| Crystal | System | Functional | min. In-O bond distance [Å] | Longest In–O bond length [Å] | r(In_surf–N_ads) [Å] |
|---|---|---|---|---|---|
| bare (111) slab of bixbyite-phase In2O3 | surface In atom (bonded to 5 O, and to N of the adsorbate; 1.2 Å below the adsorbate-free surface's top heavy atom) beside intact adsorbed pyridine, coverage 0.56 per nm² | r2SCAN+rVV10 | 2.13 | 2.22 | 2.41 |